Calculated properties

Formula & Space group & System & Functional & Remark & Result \\
\hline
CoFeSeTe & #25 & ε_biax = -0.75% in the (001) plane & rev-vdW-DF2 & - & longest Te–X distance (X = first-shell neighbor) 2.470 Å; (001) out-of-plane strain 0.679 % \\
MnCrTe2 & #58 & - & DFT (LDA) & - & longest Te–X distance (X = first-shell neighbor) 2.669 Å \\
TeMoO6 & #25 & 12 GPa & DFT (PBE) & - & longest Te–X distance (X = first-shell neighbor) 1.895 Å; volume change -6.525 % \\
W3NbSe5Te3 & #8 & ε_biax = +3% in the (100) plane & PBE+D3(BJ) & - & longest Te–X distance (X = first-shell neighbor) 2.738 Å; (100) out-of-plane strain -1.466 % \\
Mo3WTe8 & #25 & -0.5% uniaxial strain parallel to [100] & rev-vdW-DF2 & - & longest Te–X distance (X = first-shell neighbor) 2.735 Å; mean ε_trans 0.096 % \\
Zn3Cd3C2Te2 & #35 & ε_biax = +3.6% in the (001) plane & DFT (PBE) & - & longest Te–X distance (X = first-shell neighbor) 2.927 Å; (001) out-of-plane strain -3.310 % \\
frohbergite (iron ditelluride) & - & -1% uniaxial strain parallel to [010] & DFT (PBE) & - & longest Te–X distance (X = first-shell neighbor) 2.567 Å; mean ε_trans 0.156 % \\
Mo2S3Te & #44 & 4 GPa & PBE+D3(BJ) & - & longest Te–X distance (X = first-shell neighbor) 2.687 Å; volume change -6.378 % \\
GaInSeTe & #46 & ε_biax = -3.6% in the (001) plane & DFT (r2SCAN) & - & longest Te–X distance (X = first-shell neighbor) 2.812 Å; (001) out-of-plane strain 4.952 % \\
Cd3HgSe2Te2 & Pmm2 & -3% biaxial strain in the (001) plane & DFT (LDA) & - & longest Te–X distance (X = first-shell neighbor) 2.762 Å; (001) out-of-plane strain 4.384 % \\
SnPb4S2Te3 & #12 & ε_biax = -0.5% in the (001) plane & DFT (PBEsol) & - & longest Te–X distance (X = first-shell neighbor) 3.264 Å; (001) out-of-plane strain 0.307 % \\
Pb3Se2Te & C2/c & -2.4% biaxial strain in the (100) plane & DFT (PBE) & - & longest Te–X distance (X = first-shell neighbor) 3.240 Å; (100) out-of-plane strain 2.511 % \\
In2TeS & #69 & 4 GPa & DFT (PBEsol) & - & longest Te–X distance (X = first-shell neighbor) 2.797 Å; volume change -12.08 % \\
Cd4SSeTe2 & #6 & +0.5% uniaxial strain parallel to [010] & DFT (PBE) & - & longest Te–X distance (X = first-shell neighbor) 2.859 Å; mean ε_trans -0.165 % \\
FeTe (iron monotelluride) & #67 & ε_biax = -2.4% in the (001) plane & rev-vdW-DF2 & - & longest Te–X distance (X = first-shell neighbor) 2.529 Å; (001) out-of-plane strain 2.075 % \\
PtVTe4 & #10 & -0.75% uniaxial strain parallel to [001] & PBE+D3(BJ) & - & longest Te–X distance (X = first-shell neighbor) 2.741 Å; mean ε_trans 0.319 % \\
SnReS2Te2 & #44 & - & DFT (r2SCAN) & - & longest Te–X distance (X = first-shell neighbor) 3.078 Å \\
In8SeSTe6 & #35 & +2% uniaxial strain parallel to [001] & DFT (PBE) & - & longest Te–X distance (X = first-shell neighbor) 2.867 Å; mean ε_trans -0.404 % \\
Mo3WSeTe7 & #6 & ε_biax = +1.6% in the (001) plane & r2SCAN+D3(BJ) & - & longest Te–X distance (X = first-shell neighbor) 2.839 Å; (001) out-of-plane strain -2.243 % \\
Te & C2/m & at 0.5 GPa & DFT (PBEsol) & doubtful & longest Te–X distance (X = first-shell neighbor) 3.219 Å \\
Ge3Sc2Se3Te3 & C2/m & at 1.5 GPa & DFT (PBE) & - & longest Te–X distance (X = first-shell neighbor) 3.001 Å; volume change -2.896 % \\
Al4Se3Te3 & #10 & ε_biax = +0.75% in the (001) plane & PBE+D3(BJ) & - & longest Te–X distance (X = first-shell neighbor) 2.876 Å; (001) out-of-plane strain -0.909 % \\
BiSbTe3 & #11 & ε_biax = +1% in the (001) plane & PBE+D3(BJ) & - & longest Te–X distance (X = first-shell neighbor) 3.234 Å \\
Sn8S2Se3Te3 & #25 & ε_biax = -2% in the (010) plane & DFT (PBE) & - & longest Te–X distance (X = first-shell neighbor) 3.233 Å; (010) out-of-plane strain 1.293 % \\